{"formula": "BiAsTe2Se", "sg": "R3m, no. 160", "xc": "r2SCAN+rVV10", "lowest Γ-point optical vibrational wavenumber [cm⁻¹]": 48, "highest zone-centre phonon wavenumber with the longitudinal-optical (LO) correction [cm⁻¹]": 196, "average polar-mode frequency ⟨ω⟩ [cm⁻¹]": 56}
{"formula": "BiSbSe2S", "sg": "P3m1, no. 156", "xc": "r2SCAN+rVV10", "lowest Γ-point optical vibrational wavenumber [cm⁻¹]": 44, "highest zone-centre phonon wavenumber with the longitudinal-optical (LO) correction [cm⁻¹]": 253, "average polar-mode frequency ⟨ω⟩ [cm⁻¹]": 60}
{"formula": "BiSb3O6", "sg": "P1, no. 1", "xc": "r2SCAN+rVV10", "lowest Γ-point optical vibrational wavenumber [cm⁻¹]": 51, "highest zone-centre phonon wavenumber with the longitudinal-optical (LO) correction [cm⁻¹]": 764}
{"formula": "TlAuCl4", "sg": "P-1, no. 2", "xc": "r2SCAN+rVV10", "lowest Γ-point optical vibrational wavenumber [cm⁻¹]": 30, "highest zone-centre phonon wavenumber with the longitudinal-optical (LO) correction [cm⁻¹]": 354}